First-principles data

Calculations on AgSO₄ [I4̄, No. 82] with r²SCAN+rVV10 yield a crystal density of 4.39 g/cm³, a decomposition energy ΔEd (compound minus competing phases) of 22 meV per atom and a cohesive energy per atom of 3.97 eV atom⁻¹.
Calculations on Cs₂FeF₆ [I4/mmm, No. 139] with r²SCAN+U yield a crystal density of 4.01 g/cm³ and a decomposition energy ΔEd (compound minus competing phases) of -36 meV per atom.
With r²SCAN, we obtain for Li₃AlP₂ [Ibam, No. 72] a crystal density of 1.84 g/cm³, a decomposition energy ΔEd (compound minus competing phases) of -79 meV per atom and a cohesive energy per atom of 3.38 eV atom⁻¹. Experimentally, Li3AlP2 (orthorhombic) has a density of 1.866 g/cm³ (calculated from X-ray cell).
With PBE, we obtain for L12 Pd₃Cu a crystal density of 10.92 g/cm³, a cohesive energy per atom of 3.73 eV atom⁻¹ and a Fermi-level density of states of 1.17 per eV per atom.